trigonal C2Nb3P2Ti [P3m1]; GGA-PBEsol; formation enthalpy: -1.0 eV per atom
hexagonal Co3Ru [P-6m2]; r²SCAN (remark: doubtful: it includes the strain energy of another functional's geometry); formation enthalpy: 0.2 eV per atom
trigonal As2C2HfTa3 [P3m1]; r2SCAN+SOC (remark: doubtful: it includes the strain energy of another functional's geometry); formation enthalpy: -0.8 eV per atom
Mg2NiAl3 [P63/mmc]; r²SCAN; formation enthalpy: -0.3 eV per atom